DFT results

We ran ωB97M-V//ωB97X-D3(BJ) on gaseous [AlH3]2 (name: aluminium trihydride dimer) and found that its H 1s share of the orbital emptied by vertical ionization is 71 %, its Al 3p share of the orbital emptied by vertical ionization is 26 % and its root-mean-square radius of the orbital emptied by vertical ionization is 2.5 Å.
We ran ωB97M-V//ωB97X-D3(BJ) on gaseous GaH3(OMe2) (name: (dimethyl ether)trihydridogallium) and found that its H 1s share of the orbital emptied by vertical ionization is 65 %, its Ga 4p share of the orbital emptied by vertical ionization is 26 %, its O 2p share of the orbital emptied by vertical ionization is 4 % and its root-mean-square radius of the orbital emptied by vertical ionization is 1.7 Å.
We ran ωB97M-V//ωB97X-D3(BJ) on gaseous ScH2(OH) (name: dihydrido(hydroxo)scandium) and found that its H 1s share of the orbital emptied by vertical ionization is 77 %, its Sc 3d share of the orbital emptied by vertical ionization is 12 %, its share of the orbital emptied by vertical ionization that lies outside the free atoms' occupied shells is 6 % and its root-mean-square radius of the orbital emptied by vertical ionization is 1.8 Å.